Computed values

We ran r²SCAN+rVV10 on the (0001) surface plane of rhombohedral LiCdGaO3 in R-3m, #166 and found that its specific surface energy is 0.19 J m⁻².
We ran DFT (r2SCAN) on cubic MgTaRu2 in Fm-3m, #225 and found that its ΔEf is -0.39 eV atom⁻¹.